Simulation summary

## ordered Sn$_{0.5}$Ge$_{0.5}$As$_{1.5}$P$_{0.5}$ (#3)
HSE06 results
computed electronic band gap: 1.42 eV

## Ga$_4$Co (#166)
r2SCAN results
computed electronic band gap: 0.00 eV